{"formula": "GdWO₄Cl", "sg": "No. 12", "xc": "r2SCAN", "remark": "the magnetic order is undecided", "largest atomic moment [μB]": 6.88, "magnetisation [T]": 0.00, "lead of parallel spins over the best other order [meV per magnetic atom]": 0.0}
{"formula": "LaO", "sg": "P4/nmm", "xc": "r2SCAN", "remark": "the magnetic order is undecided", "largest atomic moment [μB]": 0.11, "magnetisation [T]": 0.03, "size of the spin polarisation at Fermi level [%]": 1}
{"formula": "TiVSi", "sg": "P-62m", "xc": "PBEsol", "largest atomic moment [μB]": 0.39, "magnetisation [T]": 0.13, "size of the spin polarisation at Fermi level [%]": 43, "lead of parallel spins over the best other order [meV per magnetic atom]": 6}
{"formula": "FeNi4Zn2B2As", "sg": "P4/mbm", "xc": "r2SCAN", "largest atomic moment [μB]": 1.71, "magnetisation [T]": 0.00, "size of the spin polarisation at Fermi level [%]": 0.00, "lead of parallel spins over the best other order [meV per magnetic atom]": -38}